Task: estimate the r2SCAN result for the substitutional Pt-Pt pair on Ni sites in NiSi [Pnma] (MnP-type structure, 96-site supercell).
Answer: Pt–Pt interatomic distance (most energetically favourable geometry identified) 3.41 Å